the lithium sodium molybdenum sulfide LiNaMoS₄ (I-4) was studied in r²SCAN, where its ΔH_f equals -0.94 eV/atom.
the Ti-Nb-Ni compound TiNbNi (I4mm) was studied in LDA, where its computed energy gap equals 0.00 eV.
GaAlN2 (Pmmn) was studied in OFR2, where its average volume per atom equals 8.9 A^3/atom.
Sn3Ge2S10 (P-3m1) (-0.8% biaxial strain in the (0001) plane) was studied in HSE06, where its computed E_g (direct) equals 1.850 eV.
YCuTeS (Cm) was studied in PBEsol, where its longitudinal sound velocity v_l (polycrystalline) equals 4.435 km/s, its polycrystalline transverse sound velocity equals 2.333 km/s and its Debye temperature Θ_D from the average sound velocity equals 272.9 K.
the lanthanum aluminum silicide La₂AlSi (Amm2) was studied in MACE-MPA-0 (machine-learned potential), where its average volume per atom equals 26.9 A^3/atom.
V2Mn3Si (R-3m) was studied in PBEsol+DMFT, where its computed energy gap equals 0.00 eV.
KLi2SbSe4 (I-42m) was studied in PBEsol, where its computed energy gap equals 1.12 eV.
Within HISS, the lithium sulfide LiS₈ (P-1) is found to have a computed energy gap of 0.00 eV.
Within PBEsol, the mercury cadmium zinc telluride HgCdZn₂Te₄ (P-4m2) is found to have a harmonic mean of the directional hole effective masses of 0.097 mₑ, a Voigt–Reuss–Hill shear modulus of 18.13 GPa, an E_Hill of 48.03 GPa, an elastic stiffness constant C11 of 74.24 GPa and an elastic stiffness constant C12 of 24.60 GPa.
Within r²SCAN, the mercury scandium gold silicide HgScAu₂Si₂ (P-6m2) (+1.5% biaxial strain in the (0001) plane) is found to have an average volume per atom of 18.7 A^3/atom.
Within HSE06, Ge₅SSe₃Te (R3m) (+1% biaxial strain in the (0001) plane, other dimensions held) is found to have a computed E_g (direct) of 0.911 eV, an energy relative to the unstrained structure of 1.859 meV/atom and a ⟨σ_∥⟩ (tension positive) of 1.239 GPa.
Within LDA, AlZr4InC2 (P-6m2) (on the lattice of MgZr4InC2) is found to have a near-Fermi-level density of states (DOS, window half-width ≈ 0.2 eV) of 0.311 states/eV per atom.
the cesium strontium calcium iodide Cs₂SrCaI₆ (Fm-3m) was studied in PBEsol, where its average volume per atom equals 47.9 A^3/atom.
the Mg-Pt-Cu-Ga compound MgPtCuGa (F-43m) was studied in PBEsol+SOC, where its elastic stiffness constant C44 equals 71.61 GPa and its Voigt-Reuss-Hill Poisson ratio ν_VRH equals 0.404.
Within PET-OMAD-S (machine-learned potential), Mg₂SnPbS₂Se₂ (Cm) (+2% uniaxial strain along [001]) is found to have an average volume per atom of 22.6 A^3/atom.